At the DFT-PBEsol level, an ordered alloy with P substituting for 1 of 8 As atoms in GaAs (gallium arsenide) in F-43m (F-43m Ga8As7P simulation cell, zero net charge) shows a mean lattice parameter ⟨a⟩ (host-cell basis) of 5.634 Å.
According to RPBE, an ordered alloy with Ge on 1 of 8 Si sites in Si in Fd-3m (neutral Si7Ge cell of symmetry P-43m) has a mean lattice parameter ⟨a⟩ (host-cell basis) of 5.531 Å.